Computed values

## zircon (ZrSiO4), complex formed by H in an interstitial position and an O vacancy, charge -2, spin 1/2, about C1 symmetry, nucleus: Zr with 1 H at 2.02 Å and 7 O at 2.11 to 2.33 Å, 3.15 Å from the atom with the most spin
PBEsol on HSE06 geometries results
site spin magnetisation (Voronoi-cell integration): 0.193 electrons

## aqueous-phase Si–N bond cleavage by H2O in the silicon nitride model cluster SiF3-N(SiH3)2, associative path, 1 extra explicit water, pure water
PBE0-D3(BJ)/SMD//B3LYP-D4 results
remark: this method missed its lab check; the vibrations don't confirm a saddle
Gibbs free energy change at 25 °C from the separated reactants to transition state 1 (Si-O bond-forming step): 31.0 kJ mol⁻¹

## zinc-blende BN, Pd incorporated on the B sublattice
DD-RSH-CAM results
free-to-bound emission linewidth at 300 K (hole capture in charge state -1): 0.59 eV

## hydroxylated monoclinic ZrO2 (-111) facet with 4.5 μ-OH groups per nm², Ga atom (bonded to 3 C, and to O of the surface) of intact adsorbed GaMe3, adsorbed at a surface density of 0.75 × 10¹⁴ per cm²
r2SCAN ΔSCF on r2SCAN+rVV10 geometries results
remark: not checked against measurements; a bond of the surface opens
ΔBE(Ga 2p3/2) relative to Ga bonded to 3 C in GaMe3(g): -2.47 eV
initial-state Ga 2p3/2 chemical shift relative to Ga bonded to 3 C in gaseous trimethylgallium (GaMe3): -1.26 eV
core-hole screening contribution to the Ga 2p3/2 BE shift, referenced to Ga bonded to 3 C in gaseous TMG: -1.21 eV

## zircon-type HfSiO4, Gd incorporated on the Si sublattice
r2SCAN with HSE06 band edges + a polaron self-interaction correction results
remark: a charge may not be stable; the host's gap may be too narrow; the carriers probably lie mostly on the host's atoms; this method missed its lab check; 4f levels left out
(0/−1) thermodynamic transition level above the valence band edge: 2.32 eV
(0/−1) thermodynamic transition level below the conduction band edge: 4.93 eV

## hydroxylated α-Al2O3(0001) with 15.3 bridging OH/nm², reaction O-SiMe3* + WF6 → O-WF5* + SiMe3F (inhibitor's displacement; following O-H* + SiMe3(NMe2) → O-SiMe3* + HNMe2; the grafted Si is bonded to one O of the surface), surface supercell of 1.37 nm²
HSE06-D3(BJ)//r2SCAN+rVV10 results
remark: not checked against measurements; other bonds change too
ΔE_rxn from the separated reactants to the separated products: -1.14 eV

## clean (0001) surface of ruthenium, band of the C-H stretch of CH3 bonded to N (the highest in wavenumber of 7 such; 2 modes per cell) at the reacting site after the step Ta(NMe2)5 → Ta(NMe2)4* + NMe2*, simulation cell of 1.0 nm²
rev-vdW-DF2 results
remark: the product may have lower forms
bond length averaged over the stretching bonds: 1.092 angstrom

## bare RuAl(110), ordered monolayer of the carboxylic acid C13H23F3O2 (R-COOH → RCOO* + ½ H2, R = 12,12,12-trifluorododecyl)
optB88-vdW on rev-vdW-DF2 geometries results
remark: not checked against measurements; r2SCAN+rVV10's magnetism here may be an artefact; a small difference, which magnifies errors
energy change per molecule added on taking the packing density from 3.19 to 3.99 per nm² (negative if energy is released): -2.9 eV